Calculated properties

crystal & symmetry & system & method & result \\
\hline
potassium titanium sulfide (K$_{4}$Ti$_{3}$S$_{14}$) & C2/c & (11$\bar{1}$) surface, outermost layer K, subsurface S, from the bulk band edges & HSE06 & electron affinity χ 2.68 eV \\
MgZn3S4 & P-43m & F on S's site, in the growth that favours it most & r²SCAN with HSE06 band edges & defect formation enthalpy with the Fermi energy at midgap 1.48 eV \\
zirconium sulfide (ZrS$_{2}$) & P6$_{3}$mc & P substitutional on S, 2b site (1/3, 2/3, 0.38) & r²SCAN+rVV10 with HSE06 band edges & number of unpaired spins in charge state 0 1; number of unpaired spins in charge state -1 0.00 \\
TaN & P-62m & dilute O solute on N's site & r2SCAN & enthalpy of solution at saturation 1.21 eV; volume change 0.7 Å³ per solute atom \\